- ordered Sn0.5Ge0.5Se (Pmc2_1), ultrathin sheet, 1 monolayer: GGA-PBEsol (remark: doubtful) electron affinity 3.8 eV
- ScGaAlN3 (Imm2), (010) surface, 4.4 Å film: optB88-vdW electron affinity 2.6 eV
- Ga2SeS (P-3m1), sheet, 2 layers: HSE06@PBE electron affinity 3.4 eV
- (111)-oriented diamond-cubic Ge surface, hydrogen-terminated film, 16.4 Å thick: GGA-PBEsol electron affinity 4.1 eV
- (010)-oriented AuGaO3 surface (Cc), d_slab = 18.8 Å: GGA-PBEsol electron affinity 5.0 eV
- YSc2N3 (Immm), (010) surface, 9.3 Å film: GGA-PBEsol electron affinity 3.3 eV
- GeSiN2O, (100)-cut slab, film thickness ~10 Å, plane indexed on the ordered lattice: GGA-PBE electron affinity 3.8 eV
- hexagonal diamond Sn (P63/mmc), (0001) surface, 3.8 Å film, hydrogen-capped: vdW-DF-C09 electron affinity 4.3 eV
- (010)-oriented ordered Sc0.25Ga0.25Al0.5N surface (Cm), d_slab = 8.1 Å: GGA-PBE electron affinity 2.8 eV
- (100)-oriented K2Zn6O7 surface (P4_2/mnm), d_slab = 10.8 Å: PBE0@PBE electron affinity 3.3 eV
- (001)-oriented scheelite-type SrMoO4 surface, d_slab = 9.1 Å: PBE0@PBE electron affinity 2.6 eV
- 2H-SiC (P63mc), (10-10) surface, 10.7 Å film, hydrogen-capped: LDA electron affinity 2.2 eV
- ordered In0.5Ga0.5S (P-3m1), ultrathin sheet, 2 ML: rev-vdW-DF2 (remark: doubtful) electron affinity 5.1 eV
- (010)-oriented GaBO2S surface (Ima2), d_slab = 9.0 Å: GGA-PBEsol electron affinity 5.2 eV
- (010)-oriented ordered Sr0.5Ca0.5Zn2P2 surface (C2/m), d_slab = 6.0 Å: r2SCAN+D3(BJ)-ATM electron affinity 3.1 eV
- CdO (P42/mnm), (001) surface, 3.6 Å film: GGA-PBEsol electron affinity 4.8 eV
- (110)-oriented beta-NaFeO2-type LiGaS2 surface, d_slab = 10.1 Å: LDA electron affinity 3.7 eV
- wurtzite InP (P63mc), (10-10) surface, 10.9 Å film: HSE06@PBE electron affinity 4.0 eV [experimental value: InP (cubic, F-43m): electron affinity = 4.4 eV]
- (010)-oriented ordered In0.25Al0.75As surface (Cm), d_slab = 4.1 Å: HSE06@PBE electron affinity 3.4 eV
- (11-20)-oriented ordered AlP0.8As0.2 surface (R3m), d_slab = 7.9 Å: PBEsol+D3(BJ) electron affinity 4.4 eV
- ordered ZrSe1.5S1.5 (Pm), ultrathin sheet, 1 monolayer: LDA (remark: doubtful) electron affinity 5.0 eV
- (110)-oriented thortveitite-type In2Si2O7 surface, d_slab = 10.3 Å: LDA electron affinity 5.2 eV
- (11-20)-oriented InGaS3 surface (R3c), d_slab = 9.5 Å: HSE06@PBE electron affinity 5.2 eV
- In5PAs4 (R3m), (11-20) surface, 4.3 Å film: WC electron affinity 3.5 eV
- Sb2SeSTe (P2/m), sheet, 3 layers: HSE06@PBE electron affinity 4.6 eV
- SiV2MoO10 (P-4), ultrathin sheet, 2 ML: PBE+D3(BJ) electron affinity 6.5 eV
- (11-20)-oriented wurtzite SnC surface, hydrogen-terminated film, 7.1 Å thick: GGA-PBEsol electron affinity 2.2 eV
- CdSiAs2, (11-20)-cut slab, about 8 Å thick, orientation given in the ordered crystal's axes, with bismuth in place of the outermost arsenic: PW91 electron affinity 4.1 eV
- (11-20)-oriented InBP2 surface (R3m), d_slab = 3.7 Å: GGA-PBE electron affinity 4.2 eV
- Tl2HF, ultrathin sheet: revPBE (remark: doubtful) electron affinity 3.0 eV
- Sb2Se3 (Pnma), ultrathin sheet, 2 ML: HSE06@PBE electron affinity 4.0 eV [experimental value: Sb2Se3 (Pnma): electron affinity = 4.15 eV]
- xenotime YPO4 (I41/amd), (110) surface, 9.7 Å film: r2SCAN+rVV10 electron affinity 2.3 eV